formula; space group; case; functional; result
CoNiSn; P3m1; -; DFT (PBEsol); "N(E) within ~0.2 eV of E_F 0.879 states/eV per atom; spin polarization around the Fermi energy -23.25 %; largest on-site spin moment 0.594 Bohr magnetons"
Ti4FeIr2Ni; R-3m; -; RPBE; "N(E) within ~0.2 eV of E_F 0.792 states/eV per atom; spin polarization around the Fermi energy 21.21 %; largest on-site spin moment 1.265 Bohr magnetons"
V3Re; P4/mmm; -; DFT (PBEsol); "N(E) within ~0.2 eV of E_F 1.036 states/eV per atom; mean Fermi velocity ⟨v_F⟩ 4.019 10⁵ m/s"
Y3Sc3FeSb2; Amm2; +2% strain along [010], no Poisson relaxation; LAK; N(E) within ~0.2 eV of E_F 0.905 states/eV per atom